Simulation summary

the gas-phase dissociation ScCl2I⁻ → ScClI + Cl⁻; ωB97M-V//ωB97X-D3(BJ) (remark: not checked against measurements; unsure, as CCSD(T) disagrees); dissociation energy at 0 K: 3.51 eV
H interstitial in amorphous Ga-Zn-O (Ga:Zn = 1:1), Fermi energy at EC, chemical potential set by ½H2; DD-PBE0 (remark: a learned potential made the glass; the activation energy is too high, to judge by measurements); standard deviation over samples of the lowest formation energy plus long-range migration barrier (charge +1): 0.07 eV